formula & space group & system & method & mean atomic volume [Å³ per atom] \\
\hline
CdTe$_{4}$Zn$_{3}$ & #25 & - & Stillinger-Weber (force field) & 30 \\
GaIn$_{3}$P$_{2}$Sb$_{2}$ & #5 & (100) biaxial strain, ε = +3% & MACE-MPA-0 (machine-learned potential) & 30 \\
Ba$_{3}$OS$_{2}$ & #164 & uniaxial [1-100] strain of +0.8% & PBEsol & 28 \\
Cr2Ir5Au & I4/mmm & - & PBEsol & 14 \\